First-principles data

Compound, Case, Functional, Remark, 0/-1 trap level above the valence band edge of 4H-SiC [eV]
C vacancy with N in place of Si beside it near the interface of SiO2 on the polar faces of 4H-SiC, "3.8 Å into the 4H-SiC from interface 1, the Si face, (0001), of 4H-SiC against SiO2", r2SCAN meta-GGA, one site in one model; the defect moves or rebonds away from this site; includes a wider rearrangement of the stack; a broken-symmetry spin state; the same calculation in HSE06 missed its lab check, 1.10